Calculated properties

Compound	Space group	System	Theory	Remark	Result
Mg4LaAl3	P4/mmm	-3% biaxial strain in the (100) plane, other dimensions held	r²SCAN	-	density of states within about 0.2 eV of the Fermi level 0.330 states/eV per atom; energy relative to the unstrained cell 17.16 meV/atom; mean in-plane stress, positive in tension -4.065 GPa
MgZn2	C2/c	+1% biaxial strain in the (001) plane	PBEsol	-	density of states within about 0.2 eV of the Fermi level 0.257 states/eV per atom; energy relative to the unstrained cell 0.422 meV/atom
Fe3Mo	Pm-3n	on the lattice of CrFe3	LAK	doubtful	density of states within about 0.2 eV of the Fermi level 0.228 states/eV per atom; spin polarisation near the Fermi level -66.54 %; largest spin moment on one atom 2.666 μB
La6LuGaO	F-43m	-	LAK	-	density of states within about 0.2 eV of the Fermi level 0.918 states/eV per atom
Fe2Co2Si	R-3m	on the lattice of Fe2Co2Al	PBEsol+SOC	-	density of states within about 0.2 eV of the Fermi level 0.705 states/eV per atom; largest spin moment on one atom 2.385 μB; largest orbital moment on one atom, in size 0.051 μB
Ni2MoS2Se4	P3m1	on the lattice of V2MoS2Se4	LDA	-	density of states within about 0.2 eV of the Fermi level 0.429 states/eV per atom
Ca2Ir3As4	P4mm	-0.75% uniaxial strain along [001]	LDA	doubtful	density of states within about 0.2 eV of the Fermi level 0.405 states/eV per atom
Fe3C2	Cmcm	-	LDA	-	density of states within about 0.2 eV of the Fermi level 0.667 states/eV per atom; spin polarisation near the Fermi level -50.65 %; largest spin moment on one atom 1.631 μB
Ni5FeCo4	P4/mmm	-	WC	-	density of states within about 0.2 eV of the Fermi level 1.396 states/eV per atom; spin polarisation near the Fermi level -77.92 %; largest spin moment on one atom 2.708 μB
ordered Sb2Se0.5Te2.5	Imm2	at 1.5 GPa	HSE06	-	density of states within about 0.2 eV of the Fermi level 0.553 states/eV per atom
Sr2Pd3ZnGe4	P-4m2	-1% uniaxial strain along [001]	HSE06	-	density of states within about 0.2 eV of the Fermi level 0.352 states/eV per atom; energy relative to the unstrained cell 0.338 meV/atom; uniaxial stress, positive in tension -0.752 GPa
MoW2Se3Te3	P3m1	at 2 GPa	r²SCAN+rVV10	-	density of states within about 0.2 eV of the Fermi level 0.330 states/eV per atom
Ca2MgPd4Ga3	P-4m2	-	r²SCAN	-	density of states within about 0.2 eV of the Fermi level 0.409 states/eV per atom
body-centered cubic aluminum	-	at 5 GPa	GW (G₀W₀@PBEsol)	-	density of states within about 0.2 eV of the Fermi level 0.392 states/eV per atom; mean Fermi velocity 16.01 10⁵ m/s
Hf3C2N	P-3m1	-	PBEsol	-	density of states within about 0.2 eV of the Fermi level 0.160 states/eV per atom; shear modulus (Hill average) 200.8 GPa; Young's modulus (Hill average) 478.6 GPa; elastic constant C11 524.3 GPa; elastic constant C12 123.6 GPa; elastic constant C13 131.8 GPa
IrGe	Pnma	-	WC	-	density of states within about 0.2 eV of the Fermi level 0.568 states/eV per atom